1. hydroxylated α-cristobalite SiO₂(101) (single silanols, 4.9 OH/nm²), band of the antisymmetric C-H stretch of CH3 bonded to N (the higher in wavenumber of 2 such; 4 modes per cell) at the reacting site after the step O-SiMe3* + SiH(NMe2)3 → O-SiH(NMe2)2* + SiMe3(NMe2) (earlier: SiMe3(NMe2) binds at O-H and loses NMe2 as HNMe2), 1.6 nm² surface cell: r2SCAN+rVV10 (remark: such values missed their lab check in r2SCAN+rVV10; the product may have lower forms) harmonic vibrational frequency (intensity-weighted average) 3103 1/cm, anharmonicity-corrected wavenumber (Morse model) 2971 1/cm, harmonic wavenumber after deuteration (H → D) 2298 1/cm